* orthorhombic Mg2GeO4 (space group Imma, No. 74): evGW0@r2SCAN calculated band gap 6.39 eV; vs lab value: Mg2GeO4 (spinel, Fd-3m): optical gap 5.1 eV (film, spectroscopic ellipsometry)